At the r2SCAN level, PPt5Sn (P4/mmm, No. 123) (remark: metallic, and in good metals electrons carry most of the heat) shows an electronic thermal conductivity by Wiedemann Franz at 300 K (PBEsol + spin-orbit coupling) of 19 W/(m K), a bulk over shear modulus of 5.31, a longitudinal sound speed of 4.05 km/s, a transverse sound speed of 1.57 km/s, a mean sound speed of 1.78 km/s, a Debye temperature of 211 K and a minimum lattice thermal conductivity of 0.63 W/(m K).